Calculated properties

ordered HfTaTe0.25Se0.75 (space group I4mm, no. 107) by HSE06+D3(BJ) -> D(E) averaged from about 0.4 eV below to about 0.4 eV above EF 0.428 states/eV per atom
MnIrPt6 (space group I4/mmm) by DFT-r2SCAN -> calculated energy band gap 0.00 eV